Simulation summary

B2C4Ca [Amm2] by r2SCAN+rVV10 -> formation enthalpy -0.32 eV/atom
TlBa2TaO6 [I4/m] by r2SCAN meta-GGA -> calculated bandgap 2.78 eV
BaNaSb [P63/mmc] by r2SCAN+rVV10 -> average electron effective mass 0.34 m0
inverse perovskite AlNSc3 by r2SCAN+rVV10 -> total magnetic moment per atom 0.00 Bohr magnetons per atom
Be2Pt3Sr [P6/mmm] by r2SCAN meta-GGA -> average volume per atom 15.6 Å³/atom
Ba2O6PbTe [R-3] by HSE06 hybrid DFT -> calculated bandgap 3.06 eV
NaORb [P4/nmm] by r2SCAN meta-GGA (remark: without LO-TO splitting) -> ω_max(Γ) 308 1/cm
AsGeTe [P-3m1] by vdW-DF3-opt2 -> total magnetic moment per atom 0.00 Bohr magnetons per atom